Computed values

## ZnHfN2 (space group I-42d)
EV93 results
remark: doubtful
hole eff. mass (directional harmonic avg.): 1.466 mₑ

## Ca2HgBr6 (space group C2/m), nanosheet, layer number N = 1
LDA results
hole eff. mass (directional harmonic avg.): 1.032 mₑ

## Ga2AlInSe6 (space group Cm)
r2SCAN+D3(BJ) results
remark: doubtful
hole eff. mass (directional harmonic avg.): 0.695 mₑ

## InGa5PAs5 (space group Cm)
TPSS results
hole eff. mass (directional harmonic avg.): 0.098 mₑ

## Sn2InSbSe5 (space group Cmc21)
rVV10 results
hole eff. mass (directional harmonic avg.): 0.401 mₑ

## LiCrBr4 (space group P2/m)
LDA+U results
hole eff. mass (directional harmonic avg.): 1.211 mₑ
maximum local spin moment: 3.212 μB

## Ge2Sb4STe7 (space group Pm)
r2SCAN+rVV10 results
hole eff. mass (directional harmonic avg.): 0.430 mₑ

## MgCd3Te4 (space group P-43m)
HLE17 results
hole eff. mass (directional harmonic avg.): 0.345 mₑ

## TeAsCl (space group P63mc)
r2SCAN+rVV10 results
hole eff. mass (directional harmonic avg.): 0.724 mₑ

## MgLi2SiSe4 (space group I-42m)
HSE06 results
hole eff. mass (directional harmonic avg.): 1.160 mₑ

## wurtz-stannite AgCd2GaSe4 (space group Pmn21)
r2SCAN results
hole eff. mass (directional harmonic avg.): 0.284 mₑ

## BiSbSeTe2 (space group R-3m)
r2SCAN+D3(BJ) results
hole eff. mass (directional harmonic avg.): 0.145 mₑ